{"formula": "(101) surface of α-cristobalite SiO2 with 4.9 Q³ silanols/nm²", "case": "band of the O-H stretch of weakly hydrogen-bonded OH bonded to Si (3 modes per cell) at the reacting site before the step Mg-O-H* + HfCl4 → Mg-O-HfCl3* + HCl (earlier: MgCp2 binds at O-H and loses Cp as CpH, then H2O replaces the grafted group's Cp with OH, releasing CpH), 1.6 nm² cell", "xc": "DFT-PBEsol", "remark": "other bonds also changed, which the equation doesn't show", "mean length of the stretching bonds [Å]": 0.986}